Calculated properties

We ran LAK on CrB3 (R-3m) and found that its density of states within about 0.2 eV of the Fermi level is 0.189 states/eV per atom.
We ran DFT-LDA on BaSrPdGa (R3m) (at 2 GPa) and found that its density of states within about 0.2 eV of the Fermi level is 0.953 states/eV per atom and its mean Fermi velocity is 3.190 10⁵ m/s.
We ran HSE06 hybrid DFT on NbRh2Cu (Fm-3m) and found that its density of states within about 0.2 eV of the Fermi level is 0.200 states/eV per atom and its mean Fermi velocity is 5.740 10⁵ m/s.
We ran DFT (PBEsol) on Na2AgSn (F-43m) and found that its density of states within about 0.2 eV of the Fermi level is 0.387 states/eV per atom, its mean Fermi velocity is 7.074 10⁵ m/s, its shear modulus (Hill average) is 16.18 GPa, its Young's modulus (Hill average) is 42.30 GPa, its elastic constant C11 is 48.66 GPa and its elastic constant C12 is 30.48 GPa.
We ran r2SCAN+SOC on Hf2O (P-3m1) and found that its density of states within about 0.2 eV of the Fermi level is 0.216 states/eV per atom and its mean Fermi velocity is 6.969 10⁵ m/s.
When Nb2W4Mo3 (P-3m1) is calculated with r2SCAN+SOC, the density of states within about 0.2 eV of the Fermi level is 0.435 states/eV per atom.
When SrSbAs (P3m1) is calculated with r2SCAN meta-GGA, the density of states within about 0.2 eV of the Fermi level is 0.198 states/eV per atom, the Drude plasma energy (mean over directions) is 2.829 eV, the Drude plasma energy (in the basal plane) is 3.397 eV, the resistivity times mean free path, ρλ (mean over directions) is 52.85 10⁻¹⁶ Ω m² and the resistivity times mean free path, ρλ (in the basal plane) is 37.48 10⁻¹⁶ Ω m².
When TaMn4Ru (F-43m) (-2% biaxial strain in the (111) plane) is calculated with r2SCAN meta-GGA, the density of states within about 0.2 eV of the Fermi level is 0.868 states/eV per atom, the energy relative to the unstrained cell is 16.29 meV/atom and the mean in-plane stress, positive in tension is -11.05 GPa.